DFT results

Calculations on rhombohedral Au3Li2NaC6 (R32, no. 155) with sX-LDA (remark: doubtful: it includes the strain energy of another functional's geometry) yield a LiAuC2–NaAuC2 mixing energy (P-6m2 endmembers as reference) of 4.089 meV atom⁻¹.